Computed values

Al0.25Ga0.75N with Si3N4 films on its polar faces, N atom (bonded to 1 Si at 1.75 Å and 3 Ga at 1.93 to 2.02 Å; 0.8 Å into the Al0.25Ga0.75N from the interface at the N face (000-1) of Al0.25Ga0.75N) in a stack by HSE06 (remark: one small model of the interface) → IAO partial charge on N in the ground state -0.90 e